First-principles data

1. monoclinic Ge2 Si2 Ta1 W1 (C2/m, No. 12), (100) surface, 4.1 Å thick film: PBE surface energy 1.57 J/m²